Simulation summary

| formula | symmetry | method | remark | B/G | longitudinal wave velocity [km/s] | transverse speed of sound [km/s] | v$_m$ [km/s] | Debye temperature [K] | lower limit of lattice thermal conductivity [W m⁻¹ K⁻¹] |
|---|---|---|---|---|---|---|---|---|---|
| Y3Ru4Al12 | P63/mmc | r²SCAN | metallic, and in good metals electrons carry most of the heat | 1.61 | 6.77 | 3.94 | 4.37 | 510 | 1.2 |
| scandium hafnium carbide (ScHfC) | Pmmn, orthorhombic | r²SCAN | metallic, and in good metals electrons carry most of the heat | 1.50 | 5.36 | 3.19 | 3.53 | 410 | 0.99 |
| palladium platinum selenide (PdPt$_2$Se$_4$) | Fd$\bar{3}$m, cubic | r²SCAN | metallic, and in good metals electrons carry most of the heat | 3.57 | 3.96 | 1.79 | 2.02 | 218 | 0.55 |
| MnSb$_2$F$_{12}$ | P$\bar{1}$, triclinic | r2SCAN+U+rVV10 | - | 1.54 | 3.01 | 1.77 | 1.96 | 247 | 0.65 |
| barium lanthanum palladium boride (BaLaPd$_8$B$_2$) | P6/mmm, hexagonal | r²SCAN | metallic, and in good metals electrons carry most of the heat | 2.50 | 4.52 | 2.31 | 2.59 | 300 | 0.77 |
| titanium copper aluminum nitride (Ti$_3$CuAl$_2$N) | Fd$\bar{3}$m, cubic | r²SCAN | metallic, and in good metals electrons carry most of the heat | 1.30 | 8.19 | 5.05 | 5.57 | 701 | 1.8 |
| PrO | Fm-3m | r²SCAN | metallic, and in good metals electrons carry most of the heat | 1.97 | 5.52 | 3.04 | 3.38 | 396 | 1.0 |
| Ca3PtO6 | R-3 | r²SCAN | metallic, and in good metals electrons carry most of the heat | 2.78 | 5.81 | 2.87 | 3.22 | 399 | 1.1 |